Computed values

We ran GGA-PBEsol on Cd7Se6Te (space group R3m) and found that its G_VRH is 14.86 GPa, its isotropic Young's modulus in the Voigt–Reuss–Hill (VRH) scheme is 40.56 GPa, its elastic stiffness c11 is 74.36 GPa, its elastic stiffness c12 is 40.21 GPa, its elastic stiffness c13 is 35.52 GPa and its elastic stiffness c33 is 78.97 GPa. We ran PET-OMat-S (machine-learned potential) on rhombohedral CsNa2LaI6 (space group R3) and found that its lowest q = 0 optical phonon frequency ν_opt (minus sign if imaginary) is 24.21 1/cm. We ran HISS on tetragonal MgYSn2 (space group I4/mmm) and found that its volume per atom is 24.4 Å^3/atom. When tetragonal RbLiGa2S4 (space group I-4) (+1% biaxial strain in the (100) plane) is calculated with PET-OMAD-S (machine-learned potential), the energy relative to the unstrained structure is 0.759 meV/atom and the average in-plane normal stress (+ tensile, − compressive) is 0.501 GPa. When rhombohedral LiAlS2 (space group R-3m) is calculated with GGA-PBEsol, the lowest q = 0 optical phonon frequency ν_opt (minus sign if imaginary) is 194.7 1/cm, the average lattice thermal conductivity at 300 K is 6.687 W m-1 K-1, the κL perpendicular to c at 300 K is 8.838 W m-1 K-1, the c-axis lattice thermal conductivity at 300 K is 2.386 W m-1 K-1, the direction-averaged lattice contribution to the thermal conductivity at 300 K with every element isotopically pure is 6.757 W m-1 K-1 and the relative permittivity εr (electronic contribution, averaged over directions) is 5.959. When rhombohedral SnGeSeTe (space group R3m) is calculated with LDA (remark: doubtful: the gap is so narrow that the bands may be inverted), the directional harmonic mean hole mass ⟨1/mh*⟩⁻¹ is 0.166 m_0. We ran PBEsol+SOC on Zr2CuPdAl2 (space group C2/m) and found that its net spin moment is 0.00 μ_B/atom. We ran LDA on tetragonal WSi (space group P4/nmm) and found that its volume per atom is 13.7 Å^3/atom.